A random alloy of ScGe₀.₇₃₃Si₀.₂₆₇ (Cmcm, #63) was studied in r2SCAN meta-GGA, where its formation enthalpy equals -0.88 eV/atom.
A random alloy of Cu₀.₇₄₆Ag₀.₂₅₄ (Fm3̄m, #225) was studied in r2SCAN meta-GGA, where its formation enthalpy equals 0.09 eV/atom.
copper nickel oxide (Cu₂NiO₃) (Pmmn, #59) was studied in r2SCAN+U, where its formation enthalpy equals -0.93 eV/atom.
Within r2SCAN meta-GGA, a random alloy of Zr₀.₇₃₃Y₀.₂₆₇Si (Cmcm, #63) is found to have a formation enthalpy of -0.92 eV/atom.
A random alloy of LaY₀.₆₂₅In₀.₃₇₅O₃ (Pnma, #62) was studied in r2SCAN meta-GGA, where its formation enthalpy equals -3.40 eV/atom.
Within r2SCAN+rVV10, platinum selenide (PtSe₂) (R3̄m, #166) is found to have a formation enthalpy of -0.44 eV/atom.
BaV2(P2O7)2 (P-1) was studied in r2SCAN+U, where its formation enthalpy equals -2.71 eV/atom.
Within r2SCAN+rVV10, zirconium vanadium sulfide (ZrVS₄) (C2/m, #12) is found to have a formation enthalpy of -1.34 eV/atom.
A random alloy of Fe₀.₇₅Mn₀.₂₅Al₆ (Cmcm, #63) was studied in r2SCAN meta-GGA, where its formation enthalpy equals -0.13 eV/atom.
Within r2SCAN+rVV10, AsTeBr (P3m1, #156) is found to have a formation enthalpy of -0.25 eV/atom.
Within r2SCAN meta-GGA, a random alloy of Sr₀.₇₅Ca₀.₂₅WO₄ (I4₁/a, #88) is found to have a formation enthalpy of -2.88 eV/atom.
A random alloy of Ba0.369Ca0.631O (Fm-3m) was studied in r2SCAN meta-GGA, where its formation enthalpy equals -2.94 eV/atom.
Within r2SCAN meta-GGA, lanthanum rhodium germanide (LaRhGe₂) (Cmcm, #63) is found to have a formation enthalpy of -0.93 eV/atom.
Within r2SCAN meta-GGA, the Mn-Co-Al compound MnCoAl₂ (P4/mmm, #123) is found to have a formation enthalpy of -0.41 eV/atom.
Within r2SCAN meta-GGA, SrMo6S8 (R-3) is found to have a formation enthalpy of -1.05 eV/atom.
Within r2SCAN+U, calcium molybdenum oxide (Ca₃Mo₂O₇) (Cc, #9) is found to have a formation enthalpy of -2.74 eV/atom.
Within r2SCAN meta-GGA, MnVO₃-II is found to have a formation enthalpy of -2.35 eV/atom.
Within r2SCAN+rVV10, Mg₃TeSe₂ (Cc, #9) is found to have a formation enthalpy of -1.30 eV/atom.
BaCrP2O7 (P-1) was studied in r2SCAN+U, where its formation enthalpy equals -2.75 eV/atom.
Within r2SCAN meta-GGA, a random alloy of La1.5Bi0.5Sn2O7 (Fd-3m) is found to have a formation enthalpy of -2.52 eV/atom.
LaCuPb (P63/mmc) was studied in r2SCAN meta-GGA, where its formation enthalpy equals -0.53 eV/atom.
Within r2SCAN+rVV10, lanthanum tin bromide (La₂SnBr₈) (C2/m, #12) is found to have a formation enthalpy of -1.85 eV/atom.
Within r2SCAN meta-GGA, Ta3SiC2 (P63/mmc) is found to have a formation enthalpy of -0.58 eV/atom.
Tl₂PtI₄Br₂ (C2/m, #12) was studied in r2SCAN+rVV10, where its formation enthalpy equals -0.53 eV/atom.
ScAlO3 perovskite (Pnma) was studied in r2SCAN meta-GGA, where its formation enthalpy equals -3.57 eV/atom.
scandium aluminum carbide (ScAl₃C₃) (P6₃/mmc, #194) was studied in r2SCAN meta-GGA, where its formation enthalpy equals -0.49 eV/atom.
A random alloy of SrNb0.25Ti0.75O3 (Pm-3m) was studied in r2SCAN meta-GGA, where its formation enthalpy equals -3.38 eV/atom.
A random alloy of WTe₁.₅Se₀.₅ (P6₃/mmc, #194) was studied in r2SCAN+rVV10, where its formation enthalpy equals -0.20 eV/atom.
AgPb4O4Cl (P4/n) was studied in r2SCAN+rVV10, where its formation enthalpy equals -1.16 eV/atom.
calcium iron oxide (CaFe₄O₆) (Cmcm, #63) was studied in r2SCAN+U, where its formation enthalpy equals -1.90 eV/atom.
Within r2SCAN+rVV10, the Ba-Al compound BaAl (R3̄m, #166) is found to have a formation enthalpy of -0.24 eV/atom.
A random alloy of Sb1.25Rh0.75Te3 (R-3m) was studied in r2SCAN+rVV10, where its formation enthalpy equals -0.20 eV/atom.